DFT results

Calculations on an Y_{Zr} center (site 1 of 2) in ordered Hf₀.₂₅Zr₀.₇₅O₂ (Amm2) (1 in every 6 substituted) with DFT-LDA (remark: doubtful: it includes the strain energy of another functional's geometry) yield a ΔE_sub of 2.13 eV.
With DFT (PBE), we obtain for a Sc_{Zr} center (site 1 of 2) in ZrSiC₂ (P3m1) (1 in every 8 substituted) a ΔE_sub of 0.81 eV.
Calculations on Zn substituting for Ga in InGa3As4 (P-43m) (1 in 12) with WC (remark: doubtful: it includes the strain energy of another functional's geometry) yield a ΔE_sub of 0.54 eV.
Calculations on a Sn_{P} center in SD-Li₂PNO₂ (1 in every 6 substituted) with PW91 (remark: doubtful: it includes the strain energy of another functional's geometry) yield a ΔE_sub of 6.20 eV.